DFT results

With DFT (PBEsol), we obtain for a neutral Rb vacancy in RbScF2Cl2 (P4/mmm) (24-atom cell, from the pure elements) a formation energy of 5.40 eV.
With r2SCAN+SOC, we obtain for Ti4C2PSe (P-6m2) (remark: doubtful: it includes the strain energy of another functional's geometry) a formation energy of -1.21 eV per atom.
With r2SCAN+D3(BJ), we obtain for Pd₈Si₂S (P1̄, no. 2) a density of states within about 0.4 eV of the Fermi level of 0.392 states/eV per atom.
Calculations on the neutral Rh_Si defect in EuRhAl₄Si₂ (P4/mmm, no. 123) (32 atoms per supercell) with DFT (PBEsol) yield a mean outward shift of the defect site's first shell of neighbours of -0.097 Å and a largest shift of a host atom of 0.099 Å.
Calculations on the neutral v_Zr defect in ZrNiGe₂ (P4/nmm, no. 129) (32 atoms per supercell) with SG4 yield a density of states within about 0.4 eV of the Fermi level of 0.629 states/eV per atom.
Calculations on the Ti_Zr defect (next to 3 N) in Zr₃CN (R3m, no. 160) (site fraction 1/21) with r2SCAN meta-GGA yield a substitution energy of 0.02 eV.
Calculations on the Zn_Li defect (next to 1 As, 3 Li and 2 Sb) in Cs₂Li₄AsSb (Pmm2, no. 25) (site fraction 1/16) with r2SCAN meta-GGA yield a substitution energy of 1.34 eV.
Calculations on the neutral v_Nb defect (site 5 of 6) in Nb₁₀Ga₃Sn₃ (P1, no. 1) (relative to the pure elements, supercell of 32 atoms) with optB88-vdW (remark: doubtful: it includes the strain energy of another functional's geometry) yield a formation energy of 1.37 eV.
Calculations on the NiPS (010) surface (P2₁/c, no. 14) (film 10.9 angstroms in thickness) with r2SCAN+rVV10 yield a density of states within about 0.2 eV of the Fermi level of 0.326 states/eV per atom.
With HSE06 hybrid DFT, we obtain for Sn substituting for Nb in Nb3Te4 (P63/m) (1 in 12) a density of states within about 0.4 eV of the Fermi level of 0.301 states/eV per atom.
Calculations on Ti₃Pd₂Al₂ (R3̄m, no. 166) with r2SCAN+D3(BJ) yield a density of states within about 0.4 eV of the Fermi level of 0.520 states/eV per atom, a spin polarisation near the Fermi level of 24.97 % and a largest spin moment on one atom of 1.290 μB.
With HISS, we obtain for MgYAu4Zn2 (R-3m) a density of states within about 0.4 eV of the Fermi level of 0.304 states/eV per atom.
Calculations on TiRuRhZn (F-43m) with HSE06 hybrid DFT yield a theoretical band gap of 0.00 eV.
With MS2, we obtain for the K₂PtH₄ (100) surface (P4₂/mnm, no. 136) (film 11.1 angstroms in thickness) a theoretical band gap of 3.16 eV.
Calculations on the TiNb₂Mn₃ (110) surface (P4/mmm, no. 123) (film 8.5 angstroms in thickness) with DFT (PBEsol) (remark: doubtful) yield a density of states within about 0.2 eV of the Fermi level of 1.006 states/eV per atom.
Calculations on the neutral Seᵢ defect in WMoSe₃Te (Pmm2, no. 25) (24 atoms per supercell) with r2SCAN+rVV10 (remark: doubtful: the cells may differ in a second way, such as a distortion that only some of them made, so their differences needn't come from the stated change) yield a theoretical widest gap near the Fermi level of 0.467 eV and a theoretical gap between filled and empty levels of 0.467 eV.